Computed values

When the point defect Pd_{C} in 3C-carborundum (growth conditions chosen to minimise the dopant's formation energy, chemical potentials of -1.02 eV (Pd) and -0.59 eV (C) referenced to the elements) is calculated with r²SCAN with HSE06 band edges (remark: not converged with the cell's size; not checked against measurements), the E_f(q = +2, EF = E_VBM) is 1.74 eV, the E_f(q = +1, EF = E_VBM) is 3.49 eV, the E_f(q = 0, EF = E_VBM) is 5.60 eV and the formation energy with the Fermi level at midgap is 3.97 eV.
We ran harmonic transition-state theory on rev-vdW-DF2 on the reaction MoI* → Mo* + I* on Mo(110) precovered with 8.0 O per nm² (1.12 nm² cell) (remark: this method missed its lab check on clean surfaces' barriers; the layer rearranges into a higher form than its reference, and a lower one may exist; the barrier may be too high, as the path starts above the reactants' lowest state) and found that its log10 k_fwd (s⁻¹) at 200 °C is 2.6, its log10 k_fwd (s⁻¹) at 300 °C is 4.3, its log10 k_fwd (s⁻¹) at 400 °C is 5.6 and its log10(k_rev/s⁻¹) at 300 °C, per site at unit coverages is 7.3.
When an F atom (bonded to Mo, and to Ti of the surface; one of 3 alike) of intact adsorbed MoF6 on bare (001) surface of C54-TiSi2 (adsorbate coverage of 0.64 per nm²) is calculated with r²SCAN ΔSCF on r²SCAN+rVV10 geometries (remark: its lab check passed, but had no case like this; the thin slab distorts; the surface is metastable, as it has a lower form; partly dissociated, with a bond stretched by over 18%; at best metastable, as a reacted form is lower; a bond of the surface opens), the F 1s XPS peak position on a Fermi-referenced binding-energy scale calibrated with one measured line is 684.17 eV.
When an In atom (with a share of the trapped electrons; neighbours O at 2.10, 2.17, 2.24 and 2.35 Å; nearest metal In at 2.91 Å; 3.29 Å from the defect) at interstitial H (charge -1; as a hydroxyl; nearest metals Zn at 2.4 Å, Ga at 2.9 Å, In at 2.9 Å, In at 2.9 Å and In at 3.0 Å) in a-In–Ga–Zn–O with cation ratio In:Ga:Zn = 2:1:1 is calculated with LAK ΔSCF on r²SCAN geometries (remark: not checked against measurements; a learned potential made the glass; it may ionize in a larger cell; metals trap two of the electrons, and in HSE06 such forms are almost never as stable as charge +1; without the cell's charged background, about 0.2 eV higher per unit of positive charge), the ΔEB(In 3d) with respect to the pristine-film In average is -0.64 eV.
When O on N's site next to P on Si's site in β-Si3N4 [P63/m] (charge -1, spin 1/2, on the N site with 3 Si at a mean 1.73 Å, about C1 symmetry, nucleus: O with 2 Si at 1.63 Å, part of the defect, 3.57 Å from the atom with the most spin) is calculated with HSE (remark: this charge is never the stable one), the ¹⁷O HFC principal value Aii (lowest in magnitude) is -0.51 MHz, the ¹⁷O A-tensor eigenvalue of intermediate magnitude is -0.55 MHz, the largest-magnitude principal value of the ¹⁷O hyperfine tensor is -1.13 MHz and the core contribution to the ¹⁷O Fermi contact term is 0.02 MHz.
We ran r²SCAN+rVV10 on La-doped 180° (110) domain wall (La on the Hf site) in the polar orthorhombic Pca2_1 phase of Hf0.5Zr0.5O2 (with the tetragonal pattern reversed and the polar layers in register, cations ordered in planes that alternate along c, charge -1, defect at (0, 0, 0) of the non-polar parent's cell, one defect per 74 Å² of wall) (remark: not checked against measurements; uncorrected for its images' field, which can attract the wall) and found that its magnitude of the defect energy difference between the two domains is 0.001 eV.
We ran HSE06 on r²SCAN+rVV10 geometries on an antipolar Pbca ZrO2 (100) slab in vacuum (6 cation layers) (Miller indices refer to a 10.1 × 5.3 × 5.1 Å cell, 1 O per 27 Å² cell on each surface replaced by 2 Cl each) (remark: this method missed its lab check; the k-mesh can miss a band edge) and found that its ionisation energy I from bulk Ev (mean of top and bottom faces) is 9.80 eV.
We ran r²SCAN + Boltzmann transport with a constant mean free path on orthorhombic Cu5Cs2Se4 [Cmcm] (structure optimized with r2SCAN, axes chosen so that b > c > a) (remark: this method missed its lab check; so anisotropic that a polycrystal's value can lie far from the mean; numerically unsure, as it hardly conducts in one direction) and found that its apparent carrier density 1/(e·abs(⟨RH⟩)) at 295 K is 0.142 ×10²² cm⁻³.
We ran rev-vdW-DF2 on r²SCAN+rVV10 geometries on one Zr atom on free-standing graphene with a single C vacancy whose 3 rim atoms are replaced by N (remark: the same calculation in r2SCAN+rVV10 missed its lab check) and found that its binding strength at the deepest site, measured from the isolated atom (positive if bound) is 6.61 eV, its ΔETS for atom permeation, referenced to the gas-phase atom is -4.78 eV, its most favourable site energy, adatom on the perfect sheet taken as zero is -4.46 eV and its ΔETS for passing through the sheet (ref. adatom on pristine sheet) is -2.63 eV.
When an In atom (bonded to 5 O; to 4 O without the defect; 3.22 Å from the defect) at interstitial H (charge +1; as a hydroxyl; nearest metals Ga at 2.4 Å, In at 2.5 Å, Ga at 2.7 Å, Ga at 2.8 Å and In at 3.2 Å) in amorphous In-Ga-Zn oxide (In:Ga:Zn = 2:2:1) is calculated with r²SCAN (remark: such values missed their lab check, which had only other elements; a learned potential made the glass), the indium-115 quadrupolar coupling C_Q is -287 MHz and the asymmetry parameter η of the electric field gradient tensor is 0.31.
We ran PBE0-D3(BJ)//ωB97X-D3(BJ) on the gas-phase dissociative electron attachment e⁻ + SnH2(PMe3) → SnH(PMe3)⁻ + H (remark: not checked against measurements; a ground state's spin is unsure) and found that its thermochemical reaction threshold ΔE(0 K) is 2.20 eV.
We ran B3LYP-D4/C-PCM on aqueous Si-Si hydrolysis in SiGe modeled as the SiH2(OH)-Si(SiH3)(GeH3)2 cluster (neat H₂O, direct path not via an adduct, 3 added explicit H₂O) (remark: this method missed its lab check) and found that its Gibbs free energy at 25 °C of the upper point relative to the lower point (points taken from the ωB97M-V barrier) is 98.9 kJ mol⁻¹.
When an In atom (bonded to 5 O at 2.06 to 2.29 Å) in amorphous ternary oxide containing indium and zinc in a mole ratio of 5 to 1 (quenched sample no. 1, free of defects) is calculated with LAK on r²SCAN geometries (remark: such values missed their lab check, which had only other elements; a learned potential made the glass), the indium-115 quadrupolar coupling C_Q is -278 MHz.
We ran ωB97M-V/SMD//B3LYP-D4 on aqueous-phase Si–N bond scission via acidic hydrolysis with H3O⁺ at the Si(OH)2-NH site of a Si(OH)2NH(SiH2NH)2 ring cluster representing silicon nitride (3 added explicit waters, c(etchant) = 1 mol/L, along the associative path) (remark: this method missed its lab check) and found that its ΔE_elec of the reactant complex vs. separated reactants is -59.7 kJ mol⁻¹, its TS1 electronic energy relative to the free reactants (Si-O bond forms) is -45.8 kJ mol⁻¹, its electronic energy of adduct IM1 with respect to the separated reactants is -61.8 kJ mol⁻¹, its ΔE(TS2, 2 H transfers) relative to separated reactants is -41.2 kJ mol⁻¹, its ΔE_elec of INT2 (adduct) vs. separated reactants is -43.3 kJ mol⁻¹ and its third-step (Si–N bond scission) transition-state electronic energy relative to the reactants at infinite separation is -42.8 kJ mol⁻¹.
We ran PBEsol on r²SCAN+rVV10 geometries on perovskite BaTiO3 with 1 Mg for Ti and 2 Ta for Ti in 8 formula units (lowest arrangement found, stress-free, space group Cm, pseudocubic axes a ≤ b ≤ c) (remark: not checked against measurements) and found that its average Born effective charge of O along the a axis is -2.92 e, its mean Born charge of oxygen in the b direction is -2.88 e and its mean cc component of the Born effective charge tensor of O is -2.88 e.
We ran PBE0-D3(BJ)/SMD//B3LYP-D4 on the aqueous cleavage of the Ga-N bond of Ga(OH)2(H2O)-NHGa(OH)2(H2O) (a cluster model of GaN) by F⁻ (3 further explicit waters, etchant at 1 mol/L, a path on which the metal first binds the new group) (remark: this method missed its lab check; the change with temperature is unreliable; the metal has fewer neighbors than in many solids, so may react far more easily than its film; the metal may hold too few waters; ωB97M-V's barriers on metals are below measured ones; forms with a further bridge, which can be much lower, were left out) and found that its log₁₀(k_TST/s⁻¹) per bond (80 °C, [etchant] = 1 M) is 4.8.
When the H-elimination step cyclo[C(CHC)CHCHCHCH]* → cyclo[C(CHC)CCHCHCH]* + H* on an Ir(111) slab is calculated with harmonic transition-state theory on rev-vdW-DF2 (remark: this method missed its lab check on barriers), the log10 k_fwd (s⁻¹) at 200 °C is 2.8, the log10 k_fwd (s⁻¹) at 300 °C is 4.6, the log10 k_fwd (s⁻¹) at 400 °C is 5.9 and the log10(k_rev/s⁻¹) at 300 °C, per site at unit coverages is 8.0.
We ran HSE06 on r²SCAN geometries (VASP) on substitutional Y on the Al site at the (111) intrinsic stacking fault in cubic aluminium nitride (AlN) [F-43m] (charge state 0) (remark: not checked against measurements) and found that its ΔE_seg (site adjacent to the fault plane, nearest position, negative = segregation favored) is -0.064 eV and its minimum segregation energy among sites near the fault, negative if attractive is -0.143 eV.
When the gas-phase oxygen atom transfer (OAT) reaction of MoO2Br2 with CO forming MoOBr2 and CO2 is calculated with PW6B95-D3(BJ)//ωB97X-D3(BJ) (remark: the same calculation in ωB97M-V missed its lab check on activation energies), the 298 K activation enthalpy for the singlet channel measured from the separated-reactant asymptote is 112.5 kJ mol⁻¹.
When the second intermediate in the aqueous cleavage of the Si-O bond of SiF3-OSi(NH2)3 (a cluster model of silicon oxynitride) by water (helped by H3PO4) (3 further explicit waters, etchant at 1 mol/L, associative path; at this point: adduct) is calculated with B3LYP-D4/C-PCM, the r(Si–O_leaving) is 1.748 angstrom.
We ran r²SCAN+rVV10 on the polar AbA BcB configuration of parallel bilayer WS2 (anion sites in capitals, lowest plane first, at a biaxial strain of +2%) (remark: not checked against measurements) and found that its areal density of electrons transferred from the bottom to the top layer is 1.88 ×10¹² cm⁻².
When a C atom (in C2H6Al; bonded to 3 H and Al; one of 2 alike) of reacted AlMe3 (split into C2H6Al (on F) and CH3 (on Al)) on amorphous Al2O3 with 7.2 F atoms/nm² (adsorbate coverage of 0.90 per nm²) is calculated with PBEsol ΔSCF on r²SCAN+rVV10 geometries (remark: its lab check passed, but had no case like this; one small patch, and a learned potential made the glass; the surface is metastable, as it has a lower form; other products may be lower), the C 1s core-electron binding energy (CEBE) from the adsorbate-free substrate's vacuum level on a scale anchored to one measured line is 289.77 eV.
We ran LAK on r²SCAN geometries on a Zn atom (bonded to 4 O; 2.60 Å from the defect) at an O vacancy holding one H (charge +1; as H on metal; the missing O was bonded to 2 Ga and 2 Zn; nearest metals Zn at 1.7 Å, Ga at 1.7 Å, Ga at 2.3 Å, Zn at 2.6 Å and Zn at 3.6 Å) in InGaZnO4 (amorphous) (remark: such values missed their lab check; a learned potential made the glass) and found that its nuclear quadrupole coupling constant C_Q of ⁶⁷Zn is 41.9 MHz.
We ran rev-vdW-DF2 on r²SCAN+rVV10 geometries on Ir adatom on a free-standing h-BN monolayer with a 21.8° 5-7 grain boundary with N-N bonds (remark: not checked against measurements; the highest hop lies on one face, not in the crossing) and found that its energy barrier for passing through the monolayer from its lowest-energy site is 1.97 eV.